Calculated properties

At the r2SCAN+rVV10 level, TaCl5 on free-standing monolayer MoS2 with 1/16 of the top-layer S atoms removed (coverage 0.72 per nm², intact) shows a minimum Ta-S distance between adsorbate Ta and surface S of 3.38 Å and a maximum change in Ta–Cl bond length upon adsorption of 0.049 Å.